[DFT-r2SCAN] Sr₂Cd₃P (space group P-3m1): magnetic moment = 0.0 μB per atom
[DFT-PBEsol] NaCaP (space group P4/nmm): magnetic moment = 0.0 μB per atom
[DFT-r2SCAN] Sc₂TcAg₂ (space group I4/mmm): magnetic moment = 0.0 μB per atom
[DFT-r2SCAN] LiH₃F₄ (space group R3): magnetic moment = 0.0 μB per atom
[DFT-r2SCAN] SrAu₂O₂ (space group I4₁/amd): magnetic moment = 0.0 μB per atom
[DFT-r2SCAN] SmBiV2O8 (space group I-4) (remark: 4f moments left out): magnetic moment = 0.0 μB per atom
[r2SCAN+rVV10] NaBiW₂O₈ (space group I-4): magnetic moment = 0.0 μB per atom
[r2SCAN+rVV10] NaSi₂P₃ (space group Cc): magnetic moment = 0.0 μB per atom